Ca on Ga's site next to Sn on Ga's site in beta-Ga2O3 [C2/m] (in its lowest form at each charge) was studied in DD-r2SCAN (remark: the supercell may bias an open shell's anisotropy; not checked against measurements), where its lowest diagonal component of the elastic dipole tensor in its principal axes, for charge state +1 and a Fermi level at the valence band edge (positive if it swells the crystal) equals 19.8 eV, its middle principal elastic dipole moment at charge +1, Fermi level at VBM (sign convention: positive expands the crystal) equals 23.3 eV and its maximum principal elastic dipole, charge +1, EF − E_VBM = 0 (positive for expansion) equals 27.4 eV.
Within PBEsol, interstitial Cl in theta-Al2O3 [C2/m] (in the lowest form on its migration path) (remark: a rival form or path lies close; not checked against measurements) is found to have a lowest diagonal component of the elastic dipole tensor in its principal axes, for charge state +1 and a Fermi level at the valence band edge (positive if it swells the crystal) of 10.6 eV, a middle principal elastic dipole moment at charge +1, Fermi level at VBM (sign convention: positive expands the crystal) of 16.8 eV and a maximum principal elastic dipole, charge +1, EF − E_VBM = 0 (positive for expansion) of 36.4 eV.
Within r2SCAN, the C_Ge-Sn_Ge complex in diamond-cubic germanium [Fd-3m] (lowest-energy configuration for each charge state) is found to have a lowest eigenvalue of the elastic dipole tensor in charge state 0 (positive for lattice expansion) of -7.6 eV, a middle principal value of the elastic dipole tensor Pij at q = 0 (positive = expands the crystal) of -7.6 eV and a largest principal value of the elastic dipole tensor in charge state 0 (positive for lattice expansion) of -6.4 eV.
The Ti_Zr-Y_Zr complex in monoclinic zirconium(IV) oxide [P21/c] (lowest-energy configuration for each charge state) was studied in DD-r2SCAN (remark: the pair may not be bound; the supercell may bias an open shell's anisotropy; not checked against measurements), where its lowest diagonal component of the elastic dipole tensor in its principal axes, for charge state -2 and a Fermi level at the valence band edge (positive if it swells the crystal) equals 3.3 eV, its middle principal elastic dipole moment at charge -2, Fermi level at VBM (sign convention: positive expands the crystal) equals 4.3 eV and its maximum principal elastic dipole, charge -2, EF − E_VBM = 0 (positive for expansion) equals 13.6 eV.
Within HSEsol, the Be_Si-O_i complex in 4H-carborundum (lowest-energy configuration for each charge state) (remark: not checked against measurements) is found to have a lowest diagonal component of the elastic dipole tensor in its principal axes, for charge state -2 and a Fermi level at the valence band edge (positive if it swells the crystal) of 0.5 eV, a middle principal elastic dipole moment at charge -2, Fermi level at VBM (sign convention: positive expands the crystal) of 5.4 eV and a maximum principal elastic dipole, charge -2, EF − E_VBM = 0 (positive for expansion) of 27.2 eV.
Within r2SCAN, Ca on La's site next to a vacancy of O in rhombohedral LaAlO3 [R-3c] (in its lowest form at each charge) (remark: rough, as the host's stress is far from linear; the pair may not be bound; not checked against measurements) is found to have a lowest diagonal component of the elastic dipole tensor in its principal axes, for charge state -1 and a Fermi level at the valence band edge (positive if it swells the crystal) of -7.7 eV, a middle principal elastic dipole moment at charge -1, Fermi level at VBM (sign convention: positive expands the crystal) of -2.7 eV and a maximum principal elastic dipole, charge -1, EF − E_VBM = 0 (positive for expansion) of -2.4 eV.
Within DD-r2SCAN, the Sc_Y defect in cubic yttrium sesquioxide (lowest-energy configuration for each charge state) (remark: the supercell may bias an open shell's anisotropy; not checked against measurements) is found to have a lowest diagonal component of the elastic dipole tensor in its principal axes, for charge state +1 and a Fermi level at the valence band edge (positive if it swells the crystal) of -7.5 eV, a middle principal elastic dipole moment at charge +1, Fermi level at VBM (sign convention: positive expands the crystal) of -5.9 eV and a maximum principal elastic dipole, charge +1, EF − E_VBM = 0 (positive for expansion) of -3.5 eV.
Mg on Al's site next to Zn on Al's site in wurtzite AlN [P63mc] (in its lowest form at each charge) was studied in r2SCAN (remark: the spin is unsure; not checked against measurements), where its lowest diagonal component of the elastic dipole tensor in its principal axes, for charge state +1 and a Fermi level at the valence band edge (positive if it swells the crystal) equals 9.1 eV, its middle principal elastic dipole moment at charge +1, Fermi level at VBM (sign convention: positive expands the crystal) equals 10.7 eV and its maximum principal elastic dipole, charge +1, EF − E_VBM = 0 (positive for expansion) equals 12.7 eV.